amorphous InGaZnO4 of low density (4.75 g/cm³), Ga atom (with a share of the trapped electrons; neighbours O at 1.84, 1.88 and 1.88 Å; nearest metal In at 2.64 Å; 4.38 Å from the defect) at an O vacancy holding one H (charge -1; as H on metal; the missing O was bonded to 1 In, 1 Ga and 2 Zn; nearest metals Zn at 1.7 Å, Ga at 2.0 Å, Zn at 2.3 Å, In at 2.5 Å and Zn at 3.2 Å) | r²SCAN ΔSCF (remark: not checked against measurements; a learned potential made the glass; it may ionize in a larger cell; metals trap two of the electrons, and in HSE06 such forms are almost never as stable as charge +1; without the cell's charged background, about 0.2 eV higher per unit of positive charge) | ΔEB(Ga 2p) with respect to the pristine-film Ga average: -0.99 eV